DFT results

Ti₃AlC(001)/amorphous HfO₂/Ti₃AlC(001), Al atom (bonded to 8 Ti at 2.65 to 2.92 Å; in the electrode's outer plane) in a stack; LAK ΔSCF on r2SCAN geometries (remark: atoms' shifts narrowly missed their lab check; one small model of the interface; the stack's own moments are left out); EB(Al 2p) relative to EF, calibrated to one measured peak 71.74 eV